DFT results

Calculations on SiGe (P-6m2) with LDA yield a computed band gap of 0.23 eV. When Si0.5Ge0.5 (alloy, amorphous) is measured, the optical gap is 1.43 eV (film, hydrogenated a-Si,Ge:H, about 50 at.% Ge, magnetron sputtered, Tauc plot).

Calculations on M-carbon (C) (C2/m) with PBEsol yield a lattice constant a of 9.133 Å, a lattice constant b of 2.509 Å and a lattice constant c of 4.126 Å.

With r²SCAN, we obtain for a $\mathrm{v_{Zr}}^{0}$ center (next to 8 In, 1 Mg and 3 Zr) in MgZr$_{5}$In$_{6}$ (P$\bar{1}$) (supercell of 24 atoms) a density of states within about 0.4 eV of the Fermi level of 0.529 states/eV per atom.

With PBEsol, we obtain for a neutral Cd vacancy in ilmenite CdSnO3 (R-3) (40-atom cell) a net spin moment of the cell of 2 μB and a largest spin moment on one atom of 0.159 μB.

Calculations on CoIrPt$_{4}$Al$_{8}$ (C2/m) with HSE06 yield a computed band gap of 0.00 eV.

With r²SCAN, we obtain for a $\mathrm{Cr_{Rh}}^{0}$ center in Cr$_{2}$RhN (P$\bar{6}$m2) (36-atom supercell, referenced to the pure elements) a defect formation energy of 0.67 eV.

Calculations on a $\mathrm{Na_{Rb}}$ center in Cs$_{3}$RbBr$_{4}$ (I4/mmm) (substitution level 1/5) with HSE06 yield a substitution energy of 0.76 eV.

Calculations on a $\mathrm{v_{Pd}}^{0}$ center in Zr$_{2}$PdCu$_{3}$In$_{2}$ (P$\bar{4}$m2) (supercell of 32 atoms) with r²SCAN yield a density of states within about 0.4 eV of the Fermi level of 0.294 states/eV per atom.

Calculations on ScHf$_{2}$Rh$_{4}$Zn(10$\bar{1}$0) (R$\bar{3}$m) (6.4 Å thick) with HSE12s yield a density of states within about 0.2 eV of the Fermi level of 0.444 states/eV per atom.

With HSE06, we obtain for a $\mathrm{Y_{La}}$ center (11-fold site) in La$_{5}$Ni$_{5}$Cu$_{2}$ (C2/m) (substitution level 1/15) a density of states within about 0.4 eV of the Fermi level of 0.522 states/eV per atom.

With AM05, we obtain for Sr$_{4}$Zn (I4/mmm) a density of states within about 0.4 eV of the Fermi level of 0.899 states/eV per atom.

With LDA, we obtain for InGaO$_{2}$(10$\bar{1}$0) (R$\bar{3}$m) (4.3 Å thick) (remark: doubtful) a work function of 5.03 eV.